formula  symmetry  case  method  remark  result  lab value
NaSrScF₆ (sodium strontium scandium fluoride)  #149  -  PET-MAD-S 1.6 (machine-learned potential)  -  elastic constant C44 37.54 GPa; Poisson's ratio (Hill average) 0.315; longitudinal speed of sound in a polycrystal 5.151 km/s; transverse speed of sound in a polycrystal 2.679 km/s; elastic Debye temperature 358.4 K  -
Ti₂NbMoN₂ (titanium niobium molybdenum nitride)  #44  -  TM  doubtful: it includes the strain energy of another functional's geometry  formation energy -0.98 eV/atom  -
MgRuGa  Pmmm  -  SOGGA  -  Poisson's ratio (Hill average) 0.291; longitudinal speed of sound in a polycrystal 5.496 km/s; transverse speed of sound in a polycrystal 2.981 km/s; elastic Debye temperature 379.1 K  -
Ir3PtAl4  P4/mmm  -  PET-OMAD-S (machine-learned potential)  without LO-TO splitting  highest zone-center phonon 409 cm-1  -
BaSrBi2S5  Cm  +2.4% shear strain between [100] and [010]  PBEsol  -  energy relative to the unstrained cell 1.220 meV/atom; shear stress 0.569 GPa  -
Heusler CrFe2Ga  Fm-3m  -  AM05  -  magnetic moment 0.25 μB/atom  saturation moment per atom = 0.65 μB (L2_1)
Sc2SnC  R-3m  -  r2SCAN+D3(BJ)-ATM  -  density of states within about 0.2 eV of the Fermi level 0.339 states/eV per atom; mean Fermi velocity 5.562 10⁵ m/s  -
Ba₂YSbO₆  #148  -  GAM  doubtful  hole mass (harmonic mean over directions) 1.443 m_e  -
Sc2C  P-3m1  +0.5% biaxial strain in the (0001) plane  WC  -  lowest optical phonon at the zone centre (negative if imaginary) 209.3 cm⁻¹  -
LiIrO₂ (lithium iridium oxide)  #164  -  TASK  doubtful  hole mass (harmonic mean over directions) 1.872 m_e  -
Ba₃MoO₆ (barium molybdenum oxide)  #12  +0.75% equibiaxial strain in (001)  SevenNet-l3i5 (machine-learned potential)  -  energy relative to the unstrained cell 0.616 meV/atom; mean in-plane stress, positive in tension 0.740 GPa  -
B1 KCl  -  -  WC  -  electron effective mass 0.44 m_e  electron mass = 0.922 m_e (polaron mass, low temperature, cyclotron resonance)
HgZn₃SeTe₂S  #6  -  LDA  -  formation energy -0.48 eV/atom  -
intermetallic Sc₃Pt₂Al  #71  -3% (001) biaxial strain, out-of-plane dimension fixed  PBEsol  -  lowest optical phonon at the zone centre (negative if imaginary) 64.02 cm⁻¹  -
Cs₂LiAg₃Cl₄I₂  #1  -  PBEsol  -  bulk modulus 10 GPa  -
Ge₂TeS₂Se  #8  -  vdW-DF3-opt1  -  volume 28.5 Å³/atom  -
Mg4ZrAg  P4/mmm  -  AM05+SOC  -  volume 20.4 Å³/atom  -
Cs₃RbAu₂P₂ (cesium rubidium gold phosphide)  #6  -3% equibiaxial strain in (001)  r2SCAN-L  -  computed smallest direct gap 0.969 eV  -
intermetallic Nb₄Cu₃  #191  -  HSE06  -  density of states within about 0.2 eV of the Fermi level 0.698 states/eV per atom  -
LiInSeS  #24  -  PBEsol  -  volume 24.0 Å³/atom  -
MoRh2Al  P4/mmm  -  LDA  -  formation energy -0.64 eV/atom  -
intermetallic HfZrCu₂  #99  -  vdW-DF3-opt2  -  volume 16.7 Å³/atom  -
Ga2Al2AsBi3  P3m1  -  optPBE-vdW  -  lowest optical phonon at the zone centre (negative if imaginary) 24.55 cm⁻¹  -
NaSc2BiO6  R3  at 8 GPa  r2SCAN+rVV10  -  volume 12.0 Å³/atom  -